Computed values

Calculations on a neutral Pb-on-Se antisite (site 2 of 5) in Pb2Sn4Se5Te [P3m1] (36-atom cell, from the pure elements) with PBEsol yield a defect formation energy of 2.34 eV.
Calculations on Hg substituting for In in InGaSb2 [C222] (1 in 8) with OFR2 (remark: doubtful: it includes the strain energy of another functional's geometry) yield a substitution energy E_sub of 0.19 eV.
Calculations on a neutral Fr interstitial in Fr2LuAgBr6 [Fm-3m] (30-atom cell) with PBEsol yield a calculated largest eigenvalue gap in the neighborhood of the Fermi level of 1.967 eV and a calculated HOMO-LUMO gap of 0.000 eV.
Calculations on orthorhombic ordered Ba0.25Sr0.75O2 [Fmmm] with SevenNet-l3i5 (machine-learned potential) yield an incompressibility of 62 GPa.
With PET-MAD-S 1.6+D3(BJ) (machine-learned potential), we obtain for tetragonal Mg8S6TeSe [I-42m] an incompressibility of 55 GPa.
With r²SCAN, we obtain for tetragonal Mg2Zr2Zn [I4/mmm] an atomic volume of 20.6 Å^3/atom.
With WC, we obtain for CaMg4Ge3 [P4/mmm] an electronic density of states near the Fermi level (within about 0.4 eV) of 0.204 states/eV per atom.
Calculations on a neutral Te monovacancy (VTe) (next to 1 Cd, 1 Hg and 2 Mg) in monoclinic MgCd2HgTe4 [Pm] (relative to the pure elements, supercell of 32 atoms) with PBEsol+D3(BJ) (remark: doubtful: it includes the strain energy of another functional's geometry) yield a defect formation energy of 2.47 eV.